With r²SCAN, we obtain for potassium gold fluoride (KAuF4) [I4/mcm, #140] (non-spin-polarized) a mass per unit volume of 5.07 g/cm3 and a cohesive energy Ec of 3.26 eV atom⁻¹. Experimentally, KAuF4 (KBrF4 type, I4/mcm) has a density of 5.07 g/cm³ (powder, X-ray density). Calculations on rubidium calcium arsenide (RbCaAs) [P4/nmm, #129] with GGA-PBE yield a mass per unit volume of 3.11 g/cm3, a formation energy with respect to competing phases of -84 meV per atom and a cohesive energy Ec of 2.74 eV atom⁻¹. With r2SCAN+rVV10, we obtain for Mg2SeBr2 [P-3m1] a mass per unit volume of 3.97 g/cm3, a formation energy with respect to competing phases of 2 meV per atom and a cohesive energy Ec of 3.47 eV atom⁻¹. Calculations on lithium cobalt iron oxide (Li2Co3FeO8) [R-3m, #166] with r²SCAN yield a mass per unit volume of 4.93 g/cm3, a formation energy with respect to competing phases of 6 meV per atom, a cohesive energy Ec of 4.78 eV atom⁻¹ and a D(EF) of 0.15 per eV per atom. Calculations on potassium rhodium oxide (KRhO2) [R-3m, #166] with r2SCAN+rVV10 yield a mass per unit volume of 5.82 g/cm3 and a cohesive energy Ec of 4.43 eV atom⁻¹. With r²SCAN, we obtain for strontium gallium osmium oxide (Sr2GaOsO6) [I4/m, #87] a mass per unit volume of 7.37 g/cm3, a formation energy with respect to competing phases of -28 meV per atom and a cohesive energy Ec of 5.46 eV atom⁻¹. With r²SCAN, we obtain for barium strontium iron oxide (BaSrFe4O8) [P-31m, #162] a mass per unit volume of 4.65 g/cm3, a formation energy with respect to competing phases of -32 meV per atom and a cohesive energy Ec of 5.41 eV atom⁻¹. With r2SCAN+rVV10, we obtain for UAsN [P4/nmm, #129] a mass per unit volume of 11.17 g/cm3, a formation energy with respect to competing phases of 182 meV per atom, a cohesive energy Ec of 5.75 eV atom⁻¹ and a D(EF) of 0.74 per eV per atom. Calculations on intermetallic Y2ZnSnBi [P63/mmc, #194] with r²SCAN yield a mass per unit volume of 7.15 g/cm3, a formation energy with respect to competing phases of 0 meV per atom, a cohesive energy Ec of 3.91 eV atom⁻¹ and a D(EF) of 0.15 per eV per atom. With GGA-PBE, we obtain for holmium tantalum carbide (HoTa4C5) [I4/m, #87] a mass per unit volume of 13.30 g/cm3, a formation energy with respect to competing phases of 12 meV per atom and a D(EF) of 0.28 per eV per atom. Calculations on anatase-type ZrO2 [I41/amd, #141] with GGA-PBE yield a mass per unit volume of 4.68 g/cm3, a formation energy with respect to competing phases of 7 meV per atom and a cohesive energy Ec of 7.56 eV atom⁻¹. In experiments on ZrO2 (P21/c), the cohesive energy is 7.59 eV per atom (atomization enthalpy at 298 K, from measured heats, thermochemical cycle). In experiments on ZrO2 (phase not stated), the density is 5.68 g/cm³ (powder, 298 K). Calculations on lithium barium neodymium telluride (LiBaNdTe3) [Cmcm, #63] with GGA-PBE yield a mass per unit volume of 5.44 g/cm3 and a formation energy with respect to competing phases of -18 meV per atom.